{"formula": "Sr₂HfRuO₆", "sg": "C2/m", "case": "substitutional N on the O site (5-fold site), 8.33% N", "xc": "PBEsol", "D(E) averaged from about 0.4 eV below to about 0.4 eV above E_F [states/eV per atom]": 0.394, "spin polarization near the Fermi level [%]": -19.15, "M_tot per cell [μ_B]": 2.073, "largest single-site spin moment (m_max) [μ_B]": 1.313}